{"formula": "PdNb3S6", "sg": "R-3", "xc": "DFT (r2SCAN)", "average net Bader charge per Pd atom [e]": 0.38, "average net Bader charge per Nb atom [e]": 1.76, "average net Bader charge per S atom [e]": -0.94}
{"formula": "Ac2InSbO7", "sg": "Imma", "xc": "DFT (r2SCAN)", "average net Bader charge per In atom [e]": 1.98, "average net Bader charge per Ac atom [e]": 2.29, "average net Bader charge per Sb atom [e]": 3.01, "average net Bader charge per O atom [e]": -1.37}
{"formula": "NaCl-type lutetium mononitride", "xc": "DFT (r2SCAN)", "average net Bader charge per Lu atom [e]": 1.94, "average net Bader charge per N atom [e]": -1.94}
{"formula": "Ti4GaSb", "sg": "P4/mcc", "xc": "DFT (r2SCAN)", "average net Bader charge per Ti atom [e]": 0.77, "average net Bader charge per Ga atom [e]": -1.66, "average net Bader charge per Sb atom [e]": -1.44}
{"formula": "Ba2AgGe2Si", "sg": "Fmmm", "xc": "DFT (r2SCAN)", "average net Bader charge per Ba atom [e]": 1.26, "average net Bader charge per Ag atom [e]": -0.47, "average net Bader charge per Ge atom [e]": -0.76, "average net Bader charge per Si atom [e]": -0.54}
{"formula": "Mg5HfIn6", "sg": "Immm", "xc": "DFT (r2SCAN)", "average net Bader charge per Mg atom [e]": 1.44, "average net Bader charge per Hf atom [e]": 0.70, "average net Bader charge per In atom [e]": -1.32}
{"formula": "Ag2HgGeSe2S2", "sg": "C2", "xc": "r²SCAN+rVV10", "average net Bader charge per Ag atom [e]": 0.39, "average net Bader charge per Hg atom [e]": 0.51, "average net Bader charge per Ge atom [e]": 1.22, "average net Bader charge per Se atom [e]": -0.51, "average net Bader charge per S atom [e]": -0.74}
{"formula": "MoFeAs", "sg": "Pnma", "xc": "DFT (r2SCAN)", "average net Bader charge per Mo atom [e]": 0.66, "average net Bader charge per Fe atom [e]": 0.14, "average net Bader charge per As atom [e]": -0.80}
{"formula": "Sc2MgPd2Zn2", "sg": "C2/m", "xc": "DFT (r2SCAN)", "average net Bader charge per Sc atom [e]": 1.55, "average net Bader charge per Mg atom [e]": 1.51, "average net Bader charge per Pd atom [e]": -1.86, "average net Bader charge per Zn atom [e]": -0.45}
{"formula": "Pd5Pt4Si4", "sg": "I4/m", "xc": "DFT (r2SCAN)", "average net Bader charge per Pd atom [e]": -0.21, "average net Bader charge per Pt atom [e]": -0.88, "average net Bader charge per Si atom [e]": 1.15}
{"formula": "Sc3Zr3NiTe2", "sg": "P-62m", "xc": "DFT (r2SCAN)", "average net Bader charge per Sc atom [e]": 1.31, "average net Bader charge per Zr atom [e]": 0.66, "average net Bader charge per Ni atom [e]": -2.37, "average net Bader charge per Te atom [e]": -1.77}
{"formula": "K2IrOs3O12", "sg": "C2", "xc": "DFT (r2SCAN)", "average net Bader charge per K atom [e]": 0.92, "average net Bader charge per Ir atom [e]": 1.99, "average net Bader charge per Os atom [e]": 2.60, "average net Bader charge per O atom [e]": -0.97}
{"formula": "Ba5Y8Zn4O21", "sg": "I4/m", "xc": "DFT (r2SCAN)", "average net Bader charge per Ba atom [e]": 1.53, "average net Bader charge per Y atom [e]": 2.19, "average net Bader charge per Zn atom [e]": 1.23, "average net Bader charge per O atom [e]": -1.43}
{"formula": "La3ScSi2", "sg": "Immm", "xc": "DFT (r2SCAN)", "average net Bader charge per La atom [e]": 1.05, "average net Bader charge per Sc atom [e]": 1.00, "average net Bader charge per Si atom [e]": -2.07}
{"formula": "Rb2SrTlSb2", "sg": "Pmc2_1", "xc": "r²SCAN+rVV10", "average net Bader charge per Rb atom [e]": 0.70, "average net Bader charge per Sr atom [e]": 1.41, "average net Bader charge per Tl atom [e]": -0.09, "average net Bader charge per Sb atom [e]": -1.36}
{"formula": "LiMn5Cl12", "sg": "C2/m", "xc": "r²SCAN+U+rVV10", "average net Bader charge per Li atom [e]": 0.91, "average net Bader charge per Mn atom [e]": 1.48, "average net Bader charge per Cl atom [e]": -0.69}
{"formula": "bismuth scandate (BiScO3)", "sg": "P2_1/c", "xc": "DFT (r2SCAN)", "average net Bader charge per Bi atom [e]": 1.88, "average net Bader charge per Sc atom [e]": 2.10, "average net Bader charge per O atom [e]": -1.32}
{"formula": "C8H12FeK2N12", "sg": "R-3", "xc": "r²SCAN+rVV10", "average net Bader charge per K atom [e]": 0.88, "average net Bader charge per Fe atom [e]": 1.03, "average net Bader charge per C atom [e]": 1.05, "average net Bader charge per N atom [e]": -1.42, "average net Bader charge per H atom [e]": 0.48}
{"formula": "Hf3Ir2Ga3", "sg": "P-62m", "xc": "DFT (r2SCAN)", "average net Bader charge per Hf atom [e]": 1.68, "average net Bader charge per Ir atom [e]": -1.91, "average net Bader charge per Ga atom [e]": -0.40}
{"formula": "AgSe3", "sg": "I4/mmm", "xc": "DFT (r2SCAN)", "average net Bader charge per Ag atom [e]": 0.41, "average net Bader charge per Se atom [e]": -0.14}
{"formula": "C15H16O4S", "sg": "P-1", "xc": "r²SCAN+rVV10", "average net Bader charge per C atom [e]": 0.07, "average net Bader charge per H atom [e]": 0.05, "average net Bader charge per O atom [e]": -1.29, "average net Bader charge per S atom [e]": 3.19}
{"formula": "TlBi2GaO6", "sg": "R3", "xc": "DFT (r2SCAN)", "average net Bader charge per Tl atom [e]": 1.58, "average net Bader charge per Bi atom [e]": 1.93, "average net Bader charge per Ga atom [e]": 1.98, "average net Bader charge per O atom [e]": -1.23}
{"formula": "ScHfCoCu", "sg": "F-43m", "xc": "DFT (r2SCAN)", "average net Bader charge per Sc atom [e]": 1.49, "average net Bader charge per Hf atom [e]": 1.28, "average net Bader charge per Co atom [e]": -1.47, "average net Bader charge per Cu atom [e]": -1.29}
{"formula": "Sr2GaMoO6", "sg": "P2_1/c", "xc": "r²SCAN+U", "average net Bader charge per Sr atom [e]": 1.63, "average net Bader charge per Ga atom [e]": 2.04, "average net Bader charge per Mo atom [e]": 2.63, "average net Bader charge per O atom [e]": -1.32}
{"formula": "HfMo4", "sg": "C2/m", "xc": "DFT (r2SCAN)", "average net Bader charge per Hf atom [e]": 1.03, "average net Bader charge per Mo atom [e]": -0.26}
{"formula": "cesium tetrachlorocobaltate(II) (Cs2CoCl4)", "sg": "Pnma", "xc": "r²SCAN+U+rVV10", "average net Bader charge per Cs atom [e]": 0.88, "average net Bader charge per Co atom [e]": 1.19, "average net Bader charge per Cl atom [e]": -0.74}
{"formula": "Ti5Sb3", "sg": "P63/mcm", "xc": "DFT (r2SCAN)", "average net Bader charge per Ti atom [e]": 1.03, "average net Bader charge per Sb atom [e]": -1.72}
{"formula": "C36H34N2", "sg": "P-1", "xc": "r²SCAN+rVV10", "average net Bader charge per C atom [e]": 0.04, "average net Bader charge per H atom [e]": 0.03, "average net Bader charge per N atom [e]": -1.35}
{"formula": "Zr3Zn2Ga", "sg": "Cmmm", "xc": "DFT (r2SCAN)", "average net Bader charge per Zr atom [e]": 1.04, "average net Bader charge per Zn atom [e]": -0.94, "average net Bader charge per Ga atom [e]": -1.24}
{"formula": "La2Co3As4", "sg": "P-4m2", "xc": "DFT (r2SCAN)", "average net Bader charge per La atom [e]": 1.56, "average net Bader charge per Co atom [e]": -0.04, "average net Bader charge per As atom [e]": -0.75}
{"formula": "Ca8Mg2In", "sg": "Imm2", "xc": "DFT (r2SCAN)", "average net Bader charge per Ca atom [e]": 1.13, "average net Bader charge per Mg atom [e]": -2.96, "average net Bader charge per In atom [e]": -3.13}
{"formula": "TiRuAs", "sg": "P-62m", "xc": "DFT (r2SCAN)", "average net Bader charge per Ti atom [e]": 1.44, "average net Bader charge per Ru atom [e]": -0.55, "average net Bader charge per As atom [e]": -0.89}